Xe(110) (Fm-3m)/As2Te3(201) (C2/m) interface by r2SCAN+rVV10 with HSE06 band edges → VBO (Xe − As2Te3) -3.10 eV, CBO (Xe − As2Te3) 3.20 eV
Sr3V2O8(0001) (R-3m)/WSe2(0001) (P6_3/mmc) interface by r2SCAN+rVV10 with HSE06 band edges → VBO (Sr3V2O8 − WSe2) -0.784 eV, CBO (Sr3V2O8 − WSe2) 3.03 eV
I41/a SrZnF4(001) on P31c Si3N4(10-10) by r2SCAN+rVV10 with HSE06 band edges → VBO (SrZnF4 − Si3N4) -3.27 eV, CBO (SrZnF4 − Si3N4) -1.76 eV
Pm-3m SrTiO3(110) on F-43m ZnS(110) by r2SCAN+rVV10 with HSE06 band edges → VBO (SrTiO3 − ZnS) -1.91 eV, CBO (SrTiO3 − ZnS) -1.97 eV
Au2O3(100) (Fdd2)/Zn2SnO4(001) (Imma) [spinel (100)] interface by r2SCAN+rVV10 with HSE06 band edges → VBO (Au2O3 − Zn2SnO4) -0.401 eV, CBO (Au2O3 − Zn2SnO4) -0.716 eV
Ge4As2Te7(0001) (R-3m)/Sr4P2O(101) (I4/mmm) interface by r2SCAN+rVV10 with HSE06 band edges → VBO (Ge4As2Te7 − Sr4P2O) 0.374 eV
LaTaO4(100) (P2_1/c)/CuInSe2(110) (I-42d) interface by r2SCAN+rVV10 with HSE06 band edges → VBO (LaTaO4 − CuInSe2) -3.40 eV, CBO (LaTaO4 − CuInSe2) 0.860 eV
FeP2(101) (Pnnm)/NaCl(100) (Fm-3m) interface by r2SCAN+rVV10 with HSE06 band edges → VBO (FeP2 − NaCl) 2.37 eV, CBO (FeP2 − NaCl) -2.70 eV
P63/mmc BaAgSb(0001) on Fm-3m SrF2(111) by r2SCAN+rVV10 with HSE06 band edges → VBO (BaAgSb − SrF2) 8.48 eV, CBO (BaAgSb − SrF2) -0.241 eV
InBO3(10-11) (R-3c)/Ga2O3(01-12) (R-3c) interface by r2SCAN+rVV10 with HSE06 band edges → VBO (InBO3 − Ga2O3) 0.0101 eV, CBO (InBO3 − Ga2O3) 0.135 eV
F-43m AlSb(110) on Pnma GdGaO3(001), fit 2 by r2SCAN+rVV10 with HSE06 band edges (remark: 4f levels left out) → VBO (AlSb − GdGaO3) 3.17 eV, CBO (AlSb − GdGaO3) -1.10 eV
AlAs(100) (F-43m)/AgCl(100) (Fm-3m) interface, fit 2 by r2SCAN+rVV10 with HSE06 band edges → VBO (AlAs − AgCl) 2.23 eV, CBO (AlAs − AgCl) 1.85 eV
InAs(110) (F-43m)/CaTe(100) (Fm-3m) interface by r2SCAN+rVV10 with HSE06 band edges → VBO (InAs − CaTe) 0.107 eV, CBO (InAs − CaTe) -1.63 eV
P-3m1 ZrSe2(0001) on Pnnm OsP2(010) by r2SCAN+rVV10 with HSE06 band edges → VBO (ZrSe2 − OsP2) 0.608 eV, CBO (ZrSe2 − OsP2) 0.0763 eV
IrP3(100) (Im-3)/Ba2SnO4(001) (I4/mmm) interface by r2SCAN+rVV10 with HSE06 band edges → VBO (IrP3 − Ba2SnO4) 3.83 eV, CBO (IrP3 − Ba2SnO4) 0.105 eV
CdS(10-10) (P6_3mc)/TlInTe2(110) (I4/mcm) interface by r2SCAN+rVV10 with HSE06 band edges → VBO (CdS − TlInTe2) -1.55 eV, CBO (CdS − TlInTe2) -0.268 eV